Computed values

We ran PBEsol on a Mg dopant on a Ga site adjacent to a Ga vacancy in beta-gallia (minimum-energy geometry along the jump path) (remark: the pair may not be bound; a rival form or path lies close; not checked against measurements) and found that its lowest principal value of the elastic dipole (positive if it expands the crystal) (charge -4, Fermi level at the valence band top) is 0.7 eV, its middle principal value of the elastic dipole (positive if it expands the crystal) (charge -4, Fermi level at the valence band top) is 10.1 eV and its highest principal value of the elastic dipole (positive if it expands the crystal) (charge -4, Fermi level at the valence band top) is 13.9 eV.
When Pt on Ni's site in NiSi in Pnma is calculated with r²SCAN (remark: not checked against measurements), the solution energy (against bulk Pt and bulk Ni) is -0.30 eV.
When an In atom (bonded to 5 O; 2.75 Å from the defect) at an O vacancy (charge 0; the missing O was bonded to 3 In and 1 Ga; nearest metals In at 1.5 Å, In at 1.9 Å, Ga at 2.4 Å, In at 2.8 Å and Zn at 3.2 Å) in amorphous In-Ga-Zn oxide (In:Ga:Zn = 2:1:1) is calculated with r²SCAN (remark: not checked against measurements; a learned potential made the glass; includes a lasting rearrangement of the glass; with the core hole its sign may differ), the initial-state In 1s binding-energy shift (relative to its element's mean in the defect-free film) is 0.05 eV and the initial-state In 1s binding-energy shift (relative to the same atom without the defect) is 0.48 eV.
We ran rev-vdW-DF2 on the band of the twist of CH2 bonded to C and N (3 modes per cell) at the reacting site after the step N-H* + Hf(NEtMe)4 → N-Hf(NEtMe)3* + HNEtMe on β-Si₃N₄(0001) surface terminated with 6.0 NH₂ and 6.0 NH per nm² (supercell cross-section 1.5 nm²) (remark: such values missed their lab check in r2SCAN+rVV10; the product may have lower forms) and found that its harmonic wavenumber (intensity-weighted mean) is 1277 cm-1.
We ran optB88-vdW//rev-vdW-DF2 on ScCl₃* + AlH₂* -> AlH₂Cl* + ScCl₂* on Al/Sc-terminated Al₃Sc (111) (remark: the same calculation in rev-vdW-DF2 missed its lab check; the saddle is only one stage's, and another may be higher; DFT didn't follow the whole path; the top lies below the separated reactants or products) and found that its activation barrier from the separately adsorbed reactants is 0.70 eV.
We ran HSE06 on r2SCAN geometries on an In atom (neighbours O at 2.16, 2.18, 2.18, 2.24, 2.24 and 2.26 Å; nearest metal Ga at 2.97 Å; 2.87 Å from the defect) at interstitial H (charge 0; as H on metal; nearest metals Zn at 1.8 Å, Zn at 2.4 Å, Ga at 2.4 Å, In at 2.5 Å and In at 2.9 Å) in amorphous InGaZnO₄ (remark: a learned potential made the glass; this form is never the stable one in HSE06) and found that its net s spin on the atom (in its PAW sphere) is -0.002 electrons, its net p spin on the atom (in its PAW sphere) is -0.002 electrons and its net d spin on the atom (in its PAW sphere) is -0.001 electrons.
When CF₄(ads) on TiN(111) with NH termination, one NH on every next nitrogen lattice site (adsorbed without dissociation, 1.08/nm²) is calculated with r2SCAN+rVV10 (remark: an idealized termination), the deformation energy of the surface is 0.00 eV, the deformation energy of the adsorbate is 0.00 eV, the interaction energy of the deformed adsorbate and surface is -0.20 eV, the nonlocal dispersion term of the adsorption energy is -0.16 eV, the zero-point energy change on adsorption is 0.01 eV and the highest harmonic wavenumber of the adsorbate is 1240 cm-1.
We ran scalar-relativistic LDA on a pair of neutral P and V atoms in vacuum (energies in the center-of-mass system, classical scattering by the repulsive branch of the lowest state identified) (remark: not checked against measurements) and found that its momentum-transfer cross section (at 100 eV) is 3.03 Å², its momentum-transfer cross section (at 300 eV) is 1.84 Å², its momentum-transfer cross section (at 1000 eV) is 0.851 Å² and its momentum-transfer cross section (at 3000 eV) is 0.380 Å².